methylated a-SiO2 representing SiOCH, with surface densities of 2.8 nm⁻² for Si-CH3 and 1.4 nm⁻² for OH, hexamethyldisilazane adsorbed, surface cell area 1.45 nm² by optB88-vdW//r²SCAN+rVV10 (remark: not checked against measurements; one patch of a glass that a learned potential made; the slab may have a lower form) → molecular adsorption energy (negative if bound) -1.25 eV